| Formula | Space group | Functional | Wavelength (dip in reflectance) [nm] | Reflectance (dip in reflectance) [%] |
|---|---|---|---|---|
| CaMg₄Rh₂ | P4₂/mnm, #136 | r2SCAN | 420 | 56 |